- a C vacancy near the interface of nitrided SiO2 on the polar faces of 4H-SiC, 3.8 Å into the 4H-SiC from interface 1, the Si face, (0001), of 4H-SiC against nitrided SiO2, at a site bonded to 4 Si: HSE06 (remark: one site in one model; a metastable level; this method missed its lab check; includes rebonding) vertical transition level for charge -1 to -2 above the VBM of 4H-SiC 3.31 eV, Franck-Condon shift in the final state of the -1 → -2 charge transition 0.82 eV, vertical transition level for charge -2 to -1 above the VBM of 4H-SiC 1.96 eV, Franck-Condon shift in the final state of the -2 → -1 charge transition 0.53 eV, configuration-coordinate difference ΔQ between the -1 and -2 charge states 6.7 amu^½ Å